Calculated properties

Crystal	Space group	Case	Theory	Remark	Energy of formation [eV]
In5AlAs3Sb3	P3m1, #156	neutral antisite Sb on the As sublattice (SbAs) (site 2 of 3), 36-atom cell, from the pure elements	DFT (r2SCAN)	-	0.28
ordered Hf0.5Ti0.5W7	Cmmm, #65	neutral vacancy on the W sublattice (VW) (site 6 of 6), 32-atom cell, from the pure elements	hybrid DFT (HSE06)	doubtful: it includes the strain energy of another functional's geometry	4.02
MgIr4Zn2Ga	P4/mmm, #123	neutral vacancy on the Zn sublattice (VZn) (site 2 of 2), 32-atom cell, from the pure elements	PET-OMat-S (machine-learned potential)	-	3.10
CdHg4Se3Te2	Cm	neutral Te-on-Se antisite (site 2 of 3), 30-atom cell, from the pure elements	r2SCAN+D3(BJ)	doubtful: it includes the strain energy of another functional's geometry	0.10
K3Ir2O6	R-3, #148	neutral vacancy on the Ir sublattice (VIr) (site 2 of 3), 44-atom cell, from the pure elements	hybrid DFT (HSE06)	doubtful: it includes the strain energy of another functional's geometry	1.45
InGaSSe	R3m, #160	neutral antisite In on the Se sublattice (InSe) (next to 3 In), 32-atom cell, from the pure elements	r2SCAN+D3(BJ)-ATM	doubtful: it includes the strain energy of another functional's geometry	2.97
Hf2ZrTiTe8	-	neutral Hf vacancy in a sheet, 36-atom cell, from the pure elements	TM	doubtful: it includes the strain energy of another functional's geometry	4.62
Cd5ZnS4Se2	P3m1, #156	neutral vacancy on the S sublattice (VS) (site 4 of 4), 36-atom cell, from the pure elements	BLYP	doubtful: it includes the strain energy of another functional's geometry	1.90
Sc2IrNi3	R-3m, #166	neutral vacancy on the Ir sublattice (VIr), 24-atom cell, from the pure elements	rMS-RPBEl	doubtful: it includes the strain energy of another functional's geometry	3.17
W2TiMoS8	P3m1, #156	neutral antisite W on the Ti sublattice (WTi), 48-atom cell, from the pure elements	PET-OMAD-S (machine-learned potential)	doubtful: it includes the strain energy of another functional's geometry	1.36
SbTeCl	-	neutral Te-on-Cl antisite in a sheet, 36-atom cell, from the pure elements	DFT (r2SCAN)	-	1.86
Cs2PbSn2Te4	C2/m	neutral Sn-on-Te antisite (5-fold site), 27-atom cell, from the pure elements	DFT (LDA)	doubtful: it includes the strain energy of another functional's geometry	2.22
MgHf2Rh4Zn	R-3m	neutral Rh-on-Zn antisite, 32-atom cell, from the pure elements	TM	doubtful: it includes the strain energy of another functional's geometry	1.48
LiZrMn2Se6	P-3m1, #164	neutral vacancy on the Se sublattice (VSe) (next to 3 Mn), 30-atom cell, from the pure elements	r2SCAN+rVV10	-	1.14
InAuCuBi	P3m1, #156	neutral vacancy on the Cu sublattice (VCu), 36-atom cell, from the pure elements	MACE-MPA-0 (machine-learned potential)	-	0.09
Mg3CdZn3O7	Cm	neutral Mg vacancy (site 3 of 3), 28-atom cell, from the pure elements	DFT-PBEsol	-	8.15
Pt9Zn2In	P4/mmm, #123	neutral vacancy on the Pt sublattice (VPt) (site 2 of 4), 24-atom cell, from the pure elements	DFT-PBEsol	-	1.48
Si2CGe	Cm, #8	neutral antisite Ge on the Si sublattice (GeSi) (site 8 of 8), 48-atom cell, from the pure elements	hybrid DFT (HSE06)	doubtful: it includes the strain energy of another functional's geometry	0.32
Ag7Al	C2/m	neutral Ag vacancy (next to 10 Ag and 2 Al), 32-atom cell, Ag-rich	hybrid DFT (HSE06)	doubtful: it includes the strain energy of another functional's geometry	0.72
Bi3Sb3Se2Te7	P1, #1	neutral Bi interstitial (Bi_i), 30-atom cell, from the pure elements	r2SCAN+rVV10	-	1.55
Mg8YZn4	C2/m	neutral Mg vacancy (site 2 of 4), 52-atom cell, from the pure elements	PET-OMat-S (machine-learned potential)	-	0.87
ScPt2Zn3	P6/mmm, #191	neutral vacancy on the Sc sublattice (VSc), 36-atom cell, from the pure elements	MACE-MPA-0 (machine-learned potential)	-	3.79
ordered Ta0.375Nb0.625P	P1, #1	neutral antisite Nb on the Ta sublattice (NbTa) (site 1 of 2), 32-atom cell, from the pure elements	r2SCAN+D3(BJ)-ATM+SOC	doubtful: it includes the strain energy of another functional's geometry	-0.17
Zr3Se4Te2	-	neutral vacancy on the Se sublattice (VSe) (site 2 of 2) in a sheet, 27-atom cell, from the pure elements	DFT-PBEsol	-	2.82